Compound, Space group, System, Method, Remark, Formation energy [eV]
GeSiC3, Cm, "neutral V_Ge (site 2 of 2), 50-atom supercell, elemental reference states", r²SCAN+SOC, doubtful: it includes the strain energy of another functional's geometry, 0.20
Sn2WMo2S10, P1, "neutral W-on-Mo antisite, 30-atom cell, from the pure elements", LDA, doubtful: it includes the strain energy of another functional's geometry, 0.14
ScTiPd2, P4/mmm, "neutral Ti-on-Sc antisite, 32-atom cell, from the pure elements", r²SCAN, -, 0.98
BeCd2Zn5Te8, R3m, "neutral V_Te (site 6 of 8), 48-atom supercell, elemental reference states", PBEsol, -, 3.30
In2AlPSb2, P3m1, "neutral In_Al (next to 4 Sb), 48-atom supercell, elemental reference states", rev-vdW-DF2, doubtful: it includes the strain energy of another functional's geometry, 0.34
ScAuGa, P-6m2, "neutral V_Sc (site 1 of 2), 36-atom supercell, elemental reference states", r²SCAN, doubtful, 2.70
CsH4AlO2F4, C2/c, "neutral Al_i, 24-atom supercell, elemental reference states", r²SCAN, -, 1.62
Fe3Ni20B6, Fm-3m, "neutral O_i, 29-atom supercell, elemental reference states", PBEsol, -, 2.27